Simulation summary

| crystal | case | method | remark | mean Br-Si ICOHP (added Br bonded to 1 Si) [eV] | mean Br-Si bond order ICOBI (added Br bonded to 1 Si) |
|---|---|---|---|---|---|
| (0001) face of low quartz (SiO₂), initially adsorbate-free and closed by Si–O–Si linkages, with HBr adsorbed to an areal density of 0.7 nm⁻² | 1.44 nm² supercell | r²SCAN+rVV10 | a rebuilt layer, which a real surface needn't reach; from a provisional projection | -7.70 | 0.97 |
| silicon (110), monolayer hydrogen-terminated (one H per top Si atom), after 9.6 H per nm² are replaced by bromine | 1.25 nm² supercell | r²SCAN+rVV10 | a rebuilt layer, which a real surface needn't reach; from a provisional projection | -6.30 | 0.91 |